Crystal  Case  Theory  Integrated spin magnetization in the atom's Voronoi volume [electrons]
m-HfO2  substitutional S on the O site paired with substitutional W on the Hf site, charge 0, spin 1, on the O site with 3 Hf at a mean 2.08 Å, about C1 symmetry, nucleus: W with 6 O at 2.07 to 2.18 Å and 1 S at 2.28 Å, part of the defect and with the most spin  PBEsol on HSE06 geometries  1.329